PBEsol + spin-orbit coupling run on rhombohedral PtSnSi (#166) finished: plasma frequency along the a axis = 7.2 eV, Drude plasma energy ħω_p in the c direction = 4.7 eV
DFT-r2SCAN run on Ti5GaAl4 (P4/mmm) finished: plasma frequency ωp = 4.9 eV, rms Fermi velocity = 0.44 ×10⁶ m/s, D(EF) including both spins = 0.75 per eV per atom, electron-phonon coupling strength = 0.38, electron-phonon coupling parameter for transport = 0.41, phonon energy at 50% of the integrated transport EPC strength λtr = 22 meV
PBEsol + spin-orbit coupling run on ζ′-Au₅Sn finished: plasma frequency along the a axis = 6.2 eV, Drude plasma energy ħω_p in the c direction = 5.5 eV
DFT-r2SCAN run on orthorhombic Sc₄Ni₃Rh (#47) finished: plasma frequency along the a axis = 5.2 eV, ħω_p,b = 6.1 eV, Drude plasma energy ħω_p in the c direction = 5.9 eV
PBEsol + spin-orbit coupling run on cubic CuAu₃ (#221) finished: plasma frequency ωp = 6.4 eV, rms Fermi velocity = 0.88 ×10⁶ m/s, ħω_ln = 8.8 meV, ħω̄_2 = 11 meV, electron-phonon coupling constant λ times mean square phonon energy = 26 meV², phonon energy at which the cumulative electron-phonon coupling λ(ω) reaches half its total = 10 meV
DFT-r2SCAN run on BaLa2Te3 (P-3m1) finished: plasma frequency ωp = 2.7 eV, rms Fermi velocity = 0.45 ×10⁶ m/s, D(EF) including both spins = 0.51 per eV per atom, electron-phonon coupling strength = 0.31, electron-phonon coupling parameter for transport = 0.36, phonon energy at 50% of the integrated transport EPC strength λtr = 9.3 meV
DFT-r2SCAN run on orthorhombic SmZn₂ (#74) finished: plasma frequency along the a axis = 4.3 eV, ħω_p,b = 3.3 eV, Drude plasma energy ħω_p in the c direction = 4.0 eV
PBEsol + spin-orbit coupling run on orthorhombic Ba₄PtGa₃ (#25) finished: plasma frequency ωp = 2.2 eV, rms Fermi velocity = 0.27 ×10⁶ m/s, ħω_ln = 6.6 meV, ħω̄_2 = 8.6 meV, electron-phonon coupling constant λ times mean square phonon energy = 59 meV², phonon energy at which the cumulative electron-phonon coupling λ(ω) reaches half its total = 6.6 meV
DFT-r2SCAN run on hexagonal BaPt₅ (#191) finished: plasma frequency along the a axis = 4.0 eV, Drude plasma energy ħω_p in the c direction = 5.0 eV
DFT-r2SCAN run on orthorhombic Sr₃Pd₄Ge₄ (#71) finished: plasma frequency ωp = 3.9 eV, rms Fermi velocity = 0.54 ×10⁶ m/s, D(EF) including both spins = 0.43 per eV per atom, electron-phonon coupling strength = 0.49, electron-phonon coupling parameter for transport = 0.60, phonon energy at 50% of the integrated transport EPC strength λtr = 9.0 meV
DFT-r2SCAN run on Ni2Si (Pnma) finished: plasma frequency ωp = 4.4 eV, rms Fermi velocity = 0.39 ×10⁶ m/s, D(EF) including both spins = 0.53 per eV per atom, electron-phonon coupling strength = 0.32, electron-phonon coupling parameter for transport = 0.34, phonon energy at 50% of the integrated transport EPC strength λtr = 19 meV [experimental value: plasma energy 2.4 eV (optical)]
DFT-r2SCAN run on beta-V₂N finished: plasma frequency ωp = 3.5 eV, rms Fermi velocity = 0.30 ×10⁶ m/s, D(EF) including both spins = 0.53 per eV per atom, electron-phonon coupling strength = 0.45, electron-phonon coupling parameter for transport = 0.46, phonon energy at 50% of the integrated transport EPC strength λtr = 26 meV
PBEsol + spin-orbit coupling run on tetragonal LaRh₂Sn₂ (#129) finished: plasma frequency along the a axis = 4.4 eV, Drude plasma energy ħω_p in the c direction = 2.3 eV
PBEsol + spin-orbit coupling run on hexagonal Mg₂PtSi (#194) finished: plasma frequency ωp = 4.3 eV, rms Fermi velocity = 0.74 ×10⁶ m/s, D(EF) including both spins = 0.22 per eV per atom, electron-phonon coupling strength = 0.27, electron-phonon coupling parameter for transport = 0.25, phonon energy at 50% of the integrated transport EPC strength λtr = 15 meV
DFT-r2SCAN run on Zr2InN (R-3m) finished: plasma frequency ωp = 3.9 eV, rms Fermi velocity = 0.50 ×10⁶ m/s, D(EF) including both spins = 0.41 per eV per atom, electron-phonon coupling strength = 0.45, electron-phonon coupling parameter for transport = 0.44, phonon energy at 50% of the integrated transport EPC strength λtr = 21 meV
PBEsol + spin-orbit coupling run on Y4PtGa12 (Im-3m) finished: plasma frequency ωp = 3.2 eV, rms Fermi velocity = 0.57 ×10⁶ m/s, D(EF) including both spins = 0.23 per eV per atom, electron-phonon coupling strength = 0.28, electron-phonon coupling parameter for transport = 0.28, phonon energy at 50% of the integrated transport EPC strength λtr = 15 meV
DFT-r2SCAN run on hexagonal SmCuSn (#186) finished: plasma frequency ωp = 1.8 eV, rms Fermi velocity = 0.47 ×10⁶ m/s, ħω_ln = 13 meV, ħω̄_2 = 14 meV, electron-phonon coupling constant λ times mean square phonon energy = 18 meV², phonon energy at which the cumulative electron-phonon coupling λ(ω) reaches half its total = 13 meV
DFT-PBEsol run on MnCoGe (P3m1) finished: plasma frequency per spin channel = 2.1 eV, density of states at the Fermi level per spin = 0.38 per eV per atom, spin-resolved e–ph coupling parameter, either spin = 0.47, λtr (each spin) = 0.40
DFT-PBEsol run on orthorhombic WMn₂B₄ (#71) finished: ħω_p (majority spin) = 2.8 eV, majority-spin electronic density of states N_↑(EF) = 0.10 per eV per atom, electron-phonon coupling strength in the majority-spin channel = 0.13, λtr (majority spin) = 0.15, spin-resolved plasma frequency (minority channel) = 3.5 eV, minority-spin density of states at the Fermi level = 0.21 per eV per atom
DFT-r2SCAN run on hexagonal AlB₂ (#191) finished: plasma frequency ωp = 9.2 eV, rms Fermi velocity = 1.53 ×10⁶ m/s, D(EF) including both spins = 0.12 per eV per atom, electron-phonon coupling strength = 0.48, electron-phonon coupling parameter for transport = 0.46, phonon energy at 50% of the integrated transport EPC strength λtr = 55 meV
DFT-r2SCAN run on Sc2RuAg (P4/mmm) finished: plasma frequency along the a axis = 4.2 eV, Drude plasma energy ħω_p in the c direction = 6.5 eV
DFT-r2SCAN run on tetragonal TiNb₄Mn₅ (#123) finished: plasma frequency ωp = 4.8 eV, rms Fermi velocity = 0.61 ×10⁶ m/s, D(EF) including both spins = 0.33 per eV per atom, electron-phonon coupling strength = 0.14, electron-phonon coupling parameter for transport = 0.13, phonon energy at 50% of the integrated transport EPC strength λtr = 27 meV
DFT-r2SCAN run on full-Heusler Ni₂HfSn (#225) finished: plasma frequency ωp = 4.1 eV, rms Fermi velocity = 0.47 ×10⁶ m/s, D(EF) including both spins = 0.45 per eV per atom, electron-phonon coupling strength = 0.52, electron-phonon coupling parameter for transport = 0.56, phonon energy at 50% of the integrated transport EPC strength λtr = 9.4 meV
PBEsol + spin-orbit coupling run on tetragonal RuSn₂ (#140) finished: plasma frequency along the a axis = 5.7 eV, Drude plasma energy ħω_p in the c direction = 4.4 eV